DFT results

formula	case	theory	remark	result
monoclinic HfO2	H_i-F_i pair, N↑ − N↓ equivalent to 1 μB at q = +1 and 0 μB at q = 0	DD-r2SCAN	such values missed their lab check	vertical emission energy if radiative (electron capture at charge +1) 3.42 eV
monoclinic ZrO2	Re_Zr defect, total magnetic moment 2 μB for q = -1 and 1 μB for q = -2, metastable configuration at q = -2	HISS	one charge is never the lowest (negative U); a lower electronic state was found; the host also self-traps holes; such values missed their lab check	vertical emission energy if radiative (hole capture at charge -2) 5.07 eV